bare InP(110) surface, etch step *In + *PH2 + HCl(g) → *In-Cl + PH3(g) (HCl turning PH2 into PH3; once the site has reacted with 2 HCl), 1.47 nm² surface cell by r2SCAN+rVV10 (remark: the reference surface relaxed to a lower form) → In-Cl separation at the saddle point (bond formed in the reaction) 2.84 Å, P-H separation at the saddle point (bond formed in the reaction) 1.80 Å, r(Cl-H) at the TS, bond broken 1.50 Å, r‡(P-In), shorter of two cleaved bonds 2.54 Å, P-In distance at the transition state, a bond that the reaction breaks, longer of two 4.21 Å, lower limit of the imaginary vibrational frequency at the transition state 246 cm-1